First-principles data

Calculations on Mn3AuZn2 in Cmmm (under uniaxial strain of +0.8% in the [001] direction) with DFT (PBEsol) yield a cell length a of 3.826 Å, a b-axis lattice constant of 11.54 Å, a unit-cell parameter c of 3.759 Å, a ρ of 9.854 g/cm³, a mean distance to the closest neighbouring atom of 2.657 Å and a shortest Au–neighbor distance in the first coordination shell of 2.682 Å.
Calculations on InZnSiN3 in Cc (+2.4% biaxial strain in the (001) plane) with DFT (r2SCAN) yield a cell length a of 9.983 Å, a b-axis lattice constant of 5.776 Å, a unit-cell parameter c of 5.090 Å, a ρ of 5.665 g/cm³, a mean distance to the closest neighbouring atom of 1.866 Å and a shortest In–neighbor distance in the first coordination shell of 2.145 Å.
Calculations on Mn2FeTe3 in R-3c with DFT (PBEsol) yield a cell length a of 7.105 Å, a unit-cell parameter c of 15.63 Å, a ρ of 7.999 g/cm³, a mean distance to the closest neighbouring atom of 2.631 Å, a shortest Te–neighbor distance in the first coordination shell of 2.680 Å and a d_max from Te to its first coordination shell of 2.739 Å.
Calculations on Mg2SiO4 in P-3m1 with DFT (PBEsol) yield a cell length a of 5.947 Å, a unit-cell parameter c of 4.791 Å, a ρ of 3.184 g/cm³, a mean distance to the closest neighbouring atom of 1.774 Å, a shortest Mg–neighbor distance in the first coordination shell of 2.049 Å and a d_max from Mg to its first coordination shell of 2.211 Å. Experiment gives Mg2SiO4 (forsterite, Pnma) a density of 3.2 g/cm³ (specific gravity).
With DFT (PBE), we obtain for TmErCo2As2 in P63/mmc a cell length a of 4.008 Å and a unit-cell parameter c of 15.37 Å.
Calculations on TiNb5C3N3 in Cm (-0.8% biaxial strain parallel to (010)) with DFT (PBE) yield a cell length a of 13.54 Å, a b-axis lattice constant of 3.148 Å, a unit-cell parameter c of 6.241 Å, a ρ of 7.573 g/cm³, a mean distance to the closest neighbouring atom of 2.167 Å and a shortest Nb–neighbor distance in the first coordination shell of 2.118 Å.
Calculations on YMn4Ni3O12 in Im-3 with PBE+U yield a cell length a of 7.370 Å.
With DFT (r2SCAN), we obtain for CuAl3 in C2/m a cell length a of 9.045 Å, a b-axis lattice constant of 2.770 Å, a unit-cell parameter c of 4.782 Å, a ρ of 4.085 g/cm³, a mean distance to the closest neighbouring atom of 2.658 Å and an interaxial angle β in the conventional cell of 101.4 degrees.
With PBE+U, we obtain for Ba2RuFeO6 in P-3m1 a cell length a of 5.776 Å and a unit-cell parameter c of 14.17 Å.
With DFT (PBE), we obtain for Ga3AlP3As in Cm a cell length a of 13.05 Å, a b-axis lattice constant of 3.935 Å, a unit-cell parameter c of 6.812 Å, a ρ of 3.897 g/cm³, a mean distance to the closest neighbouring atom of 2.391 Å and an interaxial angle β in the conventional cell of 100.0 degrees.
With DFT (PBEsol), we obtain for Pt2PdNiGe4 in Pm (-4.5% uniaxial strain along [001]) a cell length a of 5.681 Å, a b-axis lattice constant of 3.698 Å, a unit-cell parameter c of 5.777 Å, a ρ of 11.57 g/cm³, a mean distance to the closest neighbouring atom of 2.437 Å and a shortest Ge–neighbor distance in the first coordination shell of 2.399 Å.
Calculations on MgZnAsF in P3m1 (at 2 GPa) with DFT (PBEsol) yield a cell length a of 4.481 Å, a unit-cell parameter c of 4.481 Å, a ρ of 3.912 g/cm³, a mean distance to the closest neighbouring atom of 2.152 Å, a shortest F–neighbor distance in the first coordination shell of 2.068 Å and a d_max from F to its first coordination shell of 2.068 Å.